Relaxed structures from a DFT study of interstitial As at the 90° Shockley partial in Si (Fd-3m)

They can include metastable forms and reference structures, such as a clean host or a free molecule. Learned potentials proposed many of the starting structures, and made any amorphous part.

The defect in the dipole's cell (AsSi576, net moment 1 μB), relaxed in r2SCAN:
577
Lattice="18.8433 -18.9121 -0.0004 21.0148 18.9121 -0.0003 0 0 15.3992" pbc="T T T"
Si 16.466 -12.981 0.025
Si 23.088 -12.985 0.042
Si 18.68 -12.196 0.027
Si 25.26 -12.148 0.041
Si 11.939 -9.836 0.012
Si 25.234 -9.812 0.001
Si 7.476 -6.651 0.034
Si 9.707 -5.786 0.034
Si 30.722 3.408 0.003
Si 32.964 6.684 0.018
Si 28.494 9.864 0.012
Si 15.189 12.143 0.006
Si 21.758 12.214 0.022
Si 17.358 12.988 0.016
Si 23.971 13.006 0.032
Si 17.278 15.338 0.047
Si 21.01 -16.147 0.082
Si 16.569 -15.34 0.057
Si 9.696 -3.37 0.059
Si 31.853 -2.934 0.063
Si 5.072 -2.745 0.091
Si 38.018 -0.387 0.107
Si 35.793 0.42 0.114
Si 35.375 2.77 0.059
Si 8.644 2.898 0.126
Si 4.343 3.573 0.091
Si 23.876 15.364 0.07
Si 19.447 16.161 0.059
Si 31.776 -0.614 0.173
Si 4.742 -0.389 0.242
Si 2.488 0.408 0.162
Si 9.086 0.62 0.525
As 29.844 0.449 0.868
Si 11.353 0.628 1.425
Si 15.739 -0.398 1.698
Si 13.148 -3.475 1.822
Si 19.906 -3.541 1.846
Si 15.448 -2.743 1.825
Si 22.426 -0.387 1.791
Si 17.999 0.393 1.767
Si 24.699 0.405 1.767
Si 18.28 2.742 1.823
Si 24.966 2.753 1.837
Si 11.771 2.909 1.786
Si 27.263 3.473 1.813
Si 13.986 3.594 1.809
Si 20.515 3.55 1.838
Si 14.052 5.932 1.85
Si 13.105 -13.004 1.946
Si 15.328 -12.2 1.944
Si 15.3 -9.832 1.916
Si 21.949 -9.843 1.923
Si 28.522 -9.794 1.881
Si 17.531 -9.051 1.913
Si 10.815 -9.025 1.939
Si 24.146 -9.036 1.923
Si 30.738 -6.769 1.891
Si 17.563 -6.689 1.878
Si 24.169 -6.691 1.896
Si 10.828 -6.621 1.947
Si 32.943 -6.025 1.937
Si 13.085 -5.855 1.873
Si 19.796 -5.899 1.879
Si 26.376 -5.919 1.889
Si 26.448 -3.578 1.897
Si 22.144 -2.735 1.85
Si 31.98 2.652 1.936
Si 20.629 5.909 1.869
Si 27.343 5.858 1.868
Si 29.602 6.629 1.914
Si 16.258 6.699 1.868
Si 22.861 6.704 1.877
Si 9.687 6.802 1.868
Si 16.285 9.041 1.903
Si 29.61 9.034 1.934
Si 22.898 9.067 1.909
Si 11.903 9.822 1.878
Si 18.48 9.85 1.909
Si 25.129 9.855 1.918
Si 18.449 12.203 1.943
Si 17.697 -16.141 1.994
Si 19.894 -15.348 2
Si 19.788 -12.992 1.96
Si 21.986 -12.197 1.961
Si 6.321 -5.884 1.965
Si 32.92 -3.709 1.977
Si 6.248 -3.512 2.004
Si 28.684 -2.965 1.995
Si 35.039 -2.786 1.982
Si 8.468 -2.648 2.019
Si 5.439 2.77 2.027
Si 34.191 3.539 1.976
Si 7.567 3.663 2.039
Si 7.508 5.995 1.972
Si 25.108 12.224 1.951
Si 20.644 13.004 1.951
Si 20.545 15.36 1.988
Si 22.74 16.156 2.001
Si 1.42 -0.396 2.081
Si 34.818 -0.424 2.064
Si 32.617 0.33 2.125
Si 39.029 0.411 2.062
Si 5.808 0.423 2.193
Si 8.086 -0.311 2.384
Si 29.311 -0.828 2.671
Si 12.371 -0.306 3.418
Si 14.664 0.403 3.596
Si 12.025 -2.647 3.738
Si 19.072 -0.403 3.698
Si 21.325 0.408 3.712
Si 14.993 2.746 3.725
Si 10.772 3.759 3.737
Si 18.636 -9.846 3.844
Si 14.167 -9.053 3.836
Si 20.85 -9.054 3.843
Si 27.418 -9.062 3.813
Si 14.196 -6.671 3.802
Si 20.878 -6.697 3.811
Si 27.421 -6.746 3.814
Si 16.451 -5.905 3.797
Si 23.09 -5.896 3.814
Si 16.55 -3.542 3.757
Si 23.182 -3.542 3.79
Si 18.811 -2.754 3.764
Si 25.4 -2.758 3.804
Si 25.618 -0.41 3.753
Si 28.365 2.682 3.77
Si 21.598 2.759 3.76
Si 30.721 3.36 3.842
Si 17.215 3.536 3.75
Si 23.858 3.55 3.764
Si 30.714 5.782 3.844
Si 17.323 5.891 3.788
Si 23.969 5.913 3.796
Si 10.779 6.063 3.78
Si 12.998 6.74 3.778
Si 19.537 6.698 3.797
Si 26.225 6.678 3.798
Si 13.002 9.06 3.802
Si 19.573 9.056 3.83
Si 26.255 9.059 3.835
Si 15.203 9.824 3.835
Si 21.786 9.852 3.838
Si 21.007 -16.152 3.933
Si 16.553 -15.353 3.912
Si 16.454 -12.993 3.876
Si 23.082 -12.995 3.892
Si 18.669 -12.205 3.879
Si 25.254 -12.164 3.892
Si 11.927 -9.855 3.861
Si 25.222 -9.832 3.852
Si 7.477 -6.656 3.883
Si 29.656 -6.132 3.858
Si 9.707 -5.788 3.883
Si 29.696 -3.848 3.884
Si 9.698 -3.372 3.908
Si 31.842 -2.996 3.907
Si 5.072 -2.746 3.941
Si 31.389 -0.716 3.858
Si 27.824 0.376 3.893
Si 35.357 2.75 3.911
Si 4.34 3.566 3.942
Si 32.945 6.657 3.865
Si 28.495 9.857 3.86
Si 15.178 12.155 3.876
Si 21.757 12.212 3.871
Si 17.351 12.99 3.875
Si 23.971 13.003 3.88
Si 17.261 15.339 3.916
Si 23.876 15.362 3.92
Si 19.432 16.159 3.922
Si 37.967 -0.395 4.002
Si 2.486 0.404 4.016
Si 35.713 0.396 4.04
Si 8.646 2.898 3.976
Si 4.742 -0.391 4.093
Si 9.094 0.62 4.374
Si 11.361 0.628 5.273
Si 15.737 -0.398 5.547
Si 17.996 0.392 5.617
Si 11.774 2.91 5.636
Si 28.52 -9.808 5.735
Si 17.551 -6.701 5.729
Si 24.155 -6.702 5.744
Si 13.084 -5.857 5.722
Si 19.782 -5.909 5.731
Si 26.361 -5.938 5.734
Si 26.428 -3.601 5.724
Si 13.148 -3.476 5.671
Si 19.884 -3.55 5.7
Si 28.648 -2.906 5.746
Si 15.447 -2.744 5.675
Si 22.114 -2.741 5.708
Si 28.783 -0.572 5.748
Si 22.335 -0.386 5.667
Si 24.561 0.422 5.66
Si 18.278 2.74 5.672
Si 24.942 2.761 5.697
Si 20.512 3.549 5.687
Si 27.243 3.512 5.693
Si 13.988 3.594 5.657
Si 14.052 5.933 5.699
Si 20.628 5.908 5.718
Si 27.324 5.883 5.734
Si 16.259 6.696 5.718
Si 22.861 6.703 5.725
Si 9.685 6.791 5.72
Si 11.914 9.765 5.748
Si 17.695 -16.144 5.843
Si 19.892 -15.351 5.849
Si 13.071 -13.043 5.796
Si 19.785 -12.996 5.809
Si 15.302 -12.227 5.793
Si 21.982 -12.202 5.811
Si 15.285 -9.852 5.765
Si 21.943 -9.849 5.773
Si 17.517 -9.065 5.763
Si 10.813 -9.029 5.788
Si 24.139 -9.045 5.772
Si 30.756 -6.844 5.773
Si 10.827 -6.624 5.796
Si 32.921 -6.003 5.809
Si 6.322 -5.885 5.813
Si 34.994 -2.765 5.839
Si 31.899 2.625 5.797
Si 34.143 3.488 5.818
Si 7.507 5.988 5.823
Si 29.594 6.619 5.771
Si 16.284 9.038 5.755
Si 29.61 9.027 5.783
Si 22.899 9.066 5.757
Si 18.479 9.849 5.76
Si 25.13 9.853 5.762
Si 18.447 12.202 5.796
Si 25.109 12.223 5.797
Si 20.643 13.001 5.801
Si 20.543 15.356 5.839
Si 32.877 -3.672 5.866
Si 6.251 -3.513 5.852
Si 8.471 -2.648 5.868
Si 1.42 -0.399 5.935
Si 34.489 -0.437 5.897
Si 32.079 0.238 5.944
Si 39.028 0.409 5.917
Si 5.439 2.767 5.877
Si 7.567 3.658 5.889
Si 22.738 16.155 5.85
Si 5.814 0.422 6.04
Si 8.092 -0.311 6.231
Si 12.374 -0.305 7.27
Si 14.666 0.404 7.45
Si 16.447 -5.908 7.648
Si 16.543 -3.545 7.61
Si 23.18 -3.544 7.635
Si 18.801 -2.756 7.62
Si 25.397 -2.755 7.634
Si 12.027 -2.647 7.588
Si 19.045 -0.403 7.564
Si 25.585 -0.399 7.583
Si 21.282 0.414 7.591
Si 27.807 0.359 7.584
Si 14.992 2.748 7.576
Si 28.338 2.681 7.627
Si 21.588 2.763 7.616
Si 17.214 3.533 7.601
Si 23.847 3.561 7.624
Si 10.773 3.755 7.588
Si 17.323 5.888 7.637
Si 10.78 6.059 7.633
Si 13.003 6.722 7.639
Si 19.536 6.696 7.646
Si 16.446 -12.999 7.723
Si 23.083 -12.994 7.741
Si 18.663 -12.21 7.726
Si 25.255 -12.163 7.741
Si 11.924 -9.858 7.711
Si 18.631 -9.85 7.693
Si 25.223 -9.831 7.7
Si 14.163 -9.056 7.686
Si 20.846 -9.057 7.692
Si 27.42 -9.061 7.662
Si 7.478 -6.655 7.732
Si 14.193 -6.674 7.652
Si 20.873 -6.7 7.661
Si 27.419 -6.745 7.658
Si 29.641 -6.085 7.666
Si 23.085 -5.898 7.663
Si 9.708 -5.787 7.732
Si 29.646 -3.785 7.665
Si 35.337 2.745 7.749
Si 30.698 3.358 7.717
Si 30.704 5.782 7.709
Si 23.961 5.923 7.652
Si 26.213 6.7 7.656
Si 32.938 6.651 7.718
Si 13.011 9.036 7.672
Si 19.573 9.053 7.679
Si 26.25 9.075 7.688
Si 15.204 9.823 7.685
Si 21.786 9.851 7.686
Si 28.496 9.858 7.708
Si 15.176 12.156 7.725
Si 21.76 12.211 7.718
Si 17.345 13 7.722
Si 23.972 13.006 7.724
Si 21.011 -16.152 7.78
Si 16.54 -15.359 7.753
Si 9.7 -3.371 7.757
Si 31.765 -2.894 7.786
Si 5.075 -2.746 7.788
Si 37.897 -0.4 7.807
Si 35.6 0.378 7.813
Si 8.647 2.896 7.827
Si 4.343 3.567 7.791
Si 17.249 15.354 7.76
Si 23.879 15.362 7.764
Si 19.423 16.161 7.764
Si 4.753 -0.391 7.939
Si 2.503 0.406 7.856
Si 31.232 -0.617 8.06
Si 9.095 0.619 8.224
Si 11.36 0.627 9.124
Si 29.043 -0.625 9.22
Si 15.733 -0.398 9.407
Si 13.148 -3.475 9.523
Si 15.447 -2.744 9.529
Si 22.342 -0.385 9.521
Si 17.989 0.392 9.485
Si 24.572 0.423 9.512
Si 18.273 2.74 9.526
Si 24.942 2.766 9.547
Si 11.773 2.909 9.488
Si 27.239 3.528 9.543
Si 13.989 3.59 9.514
Si 20.505 3.552 9.542
Si 13.087 -13.021 9.648
Si 15.315 -12.213 9.643
Si 15.291 -9.842 9.615
Si 21.945 -9.847 9.622
Si 28.522 -9.801 9.584
Si 17.523 -9.059 9.613
Si 10.814 -9.025 9.638
Si 24.141 -9.041 9.62
Si 30.742 -6.796 9.598
Si 17.555 -6.696 9.579
Si 24.16 -6.698 9.59
Si 10.828 -6.621 9.646
Si 32.919 -5.983 9.647
Si 13.085 -5.856 9.572
Si 19.786 -5.905 9.582
Si 26.366 -5.931 9.577
Si 26.425 -3.593 9.557
Si 19.889 -3.547 9.551
Si 28.639 -2.91 9.555
Si 22.121 -2.739 9.557
Si 14.054 5.927 9.561
Si 20.624 5.911 9.571
Si 27.32 5.9 9.581
Si 29.591 6.633 9.627
Si 16.261 6.693 9.567
Si 22.855 6.709 9.579
Si 9.687 6.796 9.57
Si 16.288 9.035 9.601
Si 29.609 9.038 9.635
Si 22.897 9.071 9.608
Si 11.907 9.801 9.588
Si 18.481 9.849 9.607
Si 25.122 9.873 9.609
Si 18.45 12.203 9.637
Si 25.106 12.236 9.645
Si 20.646 13.002 9.646
Si 17.693 -16.143 9.681
Si 19.891 -15.35 9.693
Si 19.786 -12.995 9.656
Si 21.983 -12.2 9.658
Si 6.322 -5.881 9.66
Si 32.862 -3.648 9.696
Si 6.252 -3.51 9.7
Si 34.994 -2.762 9.692
Si 8.472 -2.647 9.717
Si 39.02 0.409 9.71
Si 31.945 2.66 9.666
Si 5.441 2.769 9.726
Si 34.173 3.519 9.668
Si 7.569 3.661 9.739
Si 7.509 5.992 9.672
Si 20.547 15.358 9.679
Si 22.742 16.154 9.693
Si 1.416 -0.399 9.752
Si 34.605 -0.416 9.8
Si 32.307 0.307 9.912
Si 5.817 0.424 9.889
Si 8.093 -0.31 10.082
Si 12.368 -0.306 11.123
Si 28.031 0.338 11.144
Si 14.659 0.402 11.305
Si 12.025 -2.647 11.439
Si 19.065 -0.401 11.424
Si 25.741 -0.387 11.354
Si 14.992 2.743 11.431
Si 28.384 2.688 11.435
Si 10.772 3.759 11.439
Si 18.641 -9.839 11.542
Si 25.227 -9.823 11.549
Si 14.17 -9.047 11.536
Si 20.856 -9.047 11.542
Si 27.424 -9.049 11.511
Si 14.198 -6.667 11.503
Si 20.886 -6.689 11.51
Si 27.428 -6.729 11.504
Si 29.647 -6.05 11.512
Si 16.452 -5.903 11.499
Si 23.1 -5.885 11.511
Si 29.655 -3.745 11.5
Si 16.551 -3.541 11.462
Si 23.202 -3.528 11.481
Si 18.812 -2.753 11.474
Si 25.423 -2.733 11.47
Si 21.313 0.412 11.454
Si 21.588 2.764 11.466
Si 17.214 3.534 11.454
Si 23.843 3.561 11.472
Si 17.324 5.889 11.488
Si 23.961 5.926 11.502
Si 10.779 6.064 11.484
Si 12.996 6.744 11.488
Si 19.536 6.698 11.499
Si 26.202 6.735 11.489
Si 13 9.067 11.518
Si 19.575 9.056 11.528
Si 26.244 9.1 11.529
Si 15.204 9.824 11.526
Si 21.787 9.855 11.538
Si 21.009 -16.15 11.626
Si 16.564 -15.342 11.603
Si 16.463 -12.983 11.572
Si 23.085 -12.99 11.59
Si 18.677 -12.198 11.575
Si 25.257 -12.157 11.59
Si 11.931 -9.845 11.562
Si 7.477 -6.646 11.581
Si 9.708 -5.784 11.583
Si 9.698 -3.37 11.608
Si 31.792 -2.891 11.638
Si 5.075 -2.745 11.636
Si 38 -0.39 11.647
Si 35.767 0.416 11.647
Si 35.369 2.766 11.6
Si 30.728 3.394 11.564
Si 4.341 3.57 11.638
Si 30.718 5.809 11.56
Si 32.952 6.669 11.569
Si 28.493 9.871 11.557
Si 15.181 12.154 11.556
Si 21.76 12.214 11.568
Si 17.354 12.992 11.566
Si 23.973 13.006 11.578
Si 17.265 15.343 11.598
Si 23.88 15.364 11.614
Si 19.438 16.159 11.607
Si 2.489 0.406 11.691
Si 8.646 2.899 11.677
Si 4.744 -0.39 11.78
Si 31.353 -0.599 11.94
Si 9.09 0.621 12.076
Si 29.094 -0.581 12.938
Si 11.354 0.628 12.976
Si 15.734 -0.399 13.256
Si 17.991 0.394 13.333
Si 24.724 0.408 13.333
Si 11.772 2.909 13.338
Si 27.225 3.589 13.315
Si 28.522 -9.79 13.435
Si 17.565 -6.687 13.429
Si 24.175 -6.684 13.439
Si 13.087 -5.852 13.423
Si 19.799 -5.897 13.431
Si 26.382 -5.91 13.425
Si 26.455 -3.569 13.397
Si 13.148 -3.473 13.373
Si 19.912 -3.538 13.402
Si 28.665 -2.846 13.395
Si 15.447 -2.743 13.378
Si 22.153 -2.731 13.408
Si 22.442 -0.381 13.356
Si 18.277 2.742 13.378
Si 24.962 2.768 13.381
Si 13.986 3.595 13.361
Si 20.51 3.553 13.394
Si 14.051 5.933 13.403
Si 20.627 5.912 13.422
Si 27.323 5.942 13.392
Si 16.259 6.695 13.415
Si 22.858 6.708 13.431
Si 9.686 6.804 13.42
Si 16.288 9.036 13.446
Si 11.9 9.831 13.443
Si 17.705 -16.136 13.535
Si 19.9 -15.343 13.545
Si 13.107 -12.998 13.497
Si 19.793 -12.988 13.507
Si 15.332 -12.198 13.492
Si 21.99 -12.193 13.509
Si 15.302 -9.83 13.465
Si 21.953 -9.838 13.472
Si 10.818 -9.017 13.488
Si 17.533 -9.049 13.463
Si 24.15 -9.029 13.47
Si 30.734 -6.757 13.459
Si 10.829 -6.615 13.496
Si 32.936 -6.007 13.486
Si 6.32 -5.881 13.514
Si 32.9 -3.684 13.523
Si 35.024 -2.772 13.528
Si 31.982 2.693 13.509
Si 34.202 3.545 13.521
Si 7.508 5.996 13.522
Si 29.597 6.657 13.47
Si 22.897 9.071 13.461
Si 29.61 9.053 13.481
Si 18.482 9.848 13.456
Si 25.127 9.861 13.47
Si 18.454 12.2 13.486
Si 25.107 12.229 13.502
Si 20.648 13.003 13.496
Si 20.553 15.358 13.528
Si 22.746 16.156 13.544
Si 6.248 -3.51 13.552
Si 8.468 -2.647 13.568
Si 1.44 -0.394 13.613
Si 34.775 -0.407 13.584
Si 32.562 0.376 13.638
Si 39.061 0.419 13.577
Si 5.437 2.771 13.575
Si 7.566 3.664 13.588
Si 5.803 0.423 13.738
Si 8.083 -0.31 13.931
Si 28.054 0.451 14.812
Si 12.367 -0.305 14.971
Si 25.828 -0.415 15.245
Si 14.658 0.404 15.151
Si 28.347 2.784 15.199
Si 16.456 -5.899 15.348
Si 16.554 -3.538 15.308
Si 23.227 -3.527 15.337
Si 18.816 -2.751 15.317
Si 25.465 -2.751 15.337
Si 12.024 -2.647 15.289
Si 19.084 -0.401 15.255
Si 21.343 0.408 15.272
Si 14.991 2.747 15.276
Si 21.604 2.761 15.312
Si 17.212 3.538 15.303
Si 23.864 3.552 15.316
Si 10.77 3.759 15.287
Si 17.322 5.894 15.338
Si 23.969 5.916 15.348
Si 10.778 6.063 15.331
Si 12.996 6.741 15.331
Si 19.536 6.7 15.349
Si 18.645 -9.836 15.393
Si 14.176 -9.04 15.386
Si 20.859 -9.044 15.392
Si 27.431 -9.027 15.362
Si 14.202 -6.662 15.352
Si 20.893 -6.686 15.36
Si 27.439 -6.7 15.358
Si 29.645 -5.964 15.374
Si 23.11 -5.883 15.363
Si 29.659 -3.63 15.379
Si 30.737 5.822 15.39
Si 26.223 6.687 15.353
Si 13.002 9.062 15.357
Si 19.573 9.057 15.38
Si 26.254 9.067 15.39
Si 15.208 9.816 15.375
Si 21.786 9.855 15.389
